Ga3Pt3Sc [No. 148] was studied in HISS, where its computed energy band gap equals 0.0 eV. Within r²SCAN, the W2VSi6(110) surface [No. 139] (9.0 Å thin film) is found to have a WF of 4.3 eV. A Sn_{Cr} center in AlB2-type CrB2 (1 out of 8) was studied in r²SCAN, where its electronic density of states near the Fermi level (within about 0.4 eV) equals 0.320 states/eV per atom, its spin polarization around the Fermi energy equals 45.27 %, its net spin magnetic moment per cell equals 14.99 μ_B and its maximum site-projected spin moment equals 2.365 μ_B. Within r²SCAN, Ca substituting for Pu in PuIr2 [Fd-3m] (1 in 8) is found to have an electronic density of states near the Fermi level (within about 0.4 eV) of 1.315 states/eV per atom, a spin polarization around the Fermi energy of 62.65 %, a net spin magnetic moment per cell of 33.26 μ_B and a maximum site-projected spin moment of 4.862 μ_B. Within HSE, a neutral Au_{Sn} center (4-fold site) in Sn3AgAu4Sr2 [No. 115] (30-atom supercell) is found to have an electronic density of states near the Fermi level (within about 0.4 eV) of 0.330 states/eV per atom. Within HSE, PrC3O6H3 [No. 160] (remark: doubtful) is found to have a computed maximum gap around the Fermi energy of 5.085 eV. Within r²SCAN, the Ni4Rh5(101) surface [No. 139] (13.2 Å thin film) is found to have a net spin moment of 0.9 μB/atom. Within r2SCAN+SOC, the (11-20) surface of In4P2AsSb [P3m1] (8.6 Å film) (remark: doubtful: it includes the strain energy of another functional's geometry) is found to have a γ_surf of 0.5 J m-2. A Nb_{Al} center (site 3 of 3) in Al4CO4 [No. 36] (dopant: Nb, 12.5%) was studied in TM, where its net spin magnetic moment per cell equals 1.999 μ_B. the MgCa2O3(001) surface [No. 71] (4.9 Å thin film) was studied in r2SCAN+D4, where its electron affinity χ equals 1.3 eV. Within r²SCAN, the Pt2Sc3(10-10) surface [No. 164] (7.9 Å thin film) is found to have a mean nearest-neighbour (NN) spacing of 2.637 Å, a film thickness (nucleus to nucleus) of 6.282 Å and a smallest interatomic separation of 2.606 Å. Pb4CdTeS4 [Immm] was studied in r²SCAN (remark: doubtful), where its average electron effective mass equals 0.21 mₑ. A Mg_{Hf} center in HfSe3 [No. 11] (dopant: Mg, 12.5%) was studied in r2SCAN-L, where its computed maximum gap around the Fermi energy equals 0.313 eV and its computed E_gap (HOMO-LUMO) equals 0.000 eV. In the lab, undoped HfSe3 (ZrSe3 type, P21/m) shows an optical gap of 1.02 eV (diffuse reflectance spectroscopy). the AgYSSe(001) surface [No. 4] (13.0 Å thin film) was studied in GGA-PBEsol, where its valence band maximum below the vacuum level equals 6.0 eV. Within PET-OMat-S (machine-learned potential), Pt5NiPd2Fe2 [No. 1] is found to have a bulk modulus B0 of 91 GPa. Within WC, MgSr2Ba [No. 12] is found to have an electronic density of states near the Fermi level (within about 0.4 eV) of 1.025 states/eV per atom.